formula & system & functional & remark & result \\
\hline
gas-phase reaction WH$_{2}$Cl$_{4}$⁻ → WH$_{2}$Cl$_{3}$ + Cl⁻ & - & ωB97M-V//ωB97X-D3(BJ) & not checked against measurements; a structure keeps a stray imaginary mode & dissociation energy (T = 0 K) 2.51 eV \\
Al-doped Σ9 (221)[1$\bar{1}$0] symmetric tilt grain boundary in fcc Rh & solute in place of Rh, solute density per area 1.15 nm⁻² & PBEsol + Landauer transport & the same calculation in r2SCAN missed its lab check on pure metals' clean boundaries; may not be converged & additional specific resistance due to the solute 0.060 fΩ m²; AR 0.467 fΩ m²; average probability of electron reflection 51.2 %; Landauer conductance per unit area 1.096 ×10¹⁵ S/m² \\
tetragonal P42/nmc HfO$_{2}$ with Sn substituting 6.25% of the cations & Hf$_{30}$Sn$_{2}$O$_{64}$ SQS supercell, one configuration, matched to the polar phase's (111) plane at 0% biaxial strain, own lowest-energy orientation & PBEsol & not checked against measurements; the tetragonal cell is distorted, and is tetragonal only on average & shortest edge length of the pseudo-cubic unit cell 5.058 Å; second-longest pseudocubic lattice parameter 5.066 Å; longest pseudocubic lattice parameter 5.202 Å \\
solid W(C5H12N2S)(CO)5 (C5H12N2S has SMILES CN(C)C(=S)N(C)C) & molecular solid crystallizing in P21/c, primitive cell containing 4 formula units & r2SCAN-D4//rev-vdW-DF2 & the same calculation in rev-vdW-DF2 missed its lab check on differences between like compounds & magnitude of the static lattice energy (vibrations neglected) 128.2 kJ/mol; enthalpy of sublimation at 298 K 122.8 kJ/mol; DFT-D4 dispersion term in the electronic sublimation energy 67.7 kJ/mol \\